Calculated properties

formula, system, functional, remark, lower limit of log10 of the uptake rate on hydroxylated SiGe over that on SiOCH (150 °C), upper limit of log10 of the uptake rate on hydroxylated SiGe over that on SiOCH (150 °C)
"Si0.5Ge0.5(100), with OH on each dimer's Si and H on its Ge, on alternate sides of the row versus methylated amorphous SiO2 (a model of SiOCH), with 2.8 Si-CH3 and 1.4 OH per nm²", "initial uptake of bis(ethylcyclopentadienyl)ruthenium with no inhibitor, precursor at 10 Pa", transition-state theory on HSE06-D3(BJ)//r2SCAN+rVV10 (no better than guessing on published processes), "r2SCAN+rVV10 missed its lab check on sticking probabilities; first steps on ideal surfaces, not a film's selectivity; one patch of a glass that a learned potential made; the limits are for a further step that takes 1 s or no time; the slab may have a lower form; this approach missed its lab check on selectivity; uptake on SiOCH may be too high; uptake on hydroxylated SiGe may be too high", -0.4, 2.9